DFT results

a-InGaZnO₄, O atom (bonded to 1 In and 3 Ga; 3.83 Å from the defect) at interstitial H (charge -1; as H on metal; nearest metals Zn at 1.6 Å, Ga at 1.7 Å, Zn at 3.0 Å, Zn at 3.2 Å and Ga at 3.3 Å) by LAK on r²SCAN geometries (remark: such values missed their lab check; a learned potential made the glass; usually not the lowest form at this charge) => quadrupole coupling C_Q of ¹⁷O 1.81 MHz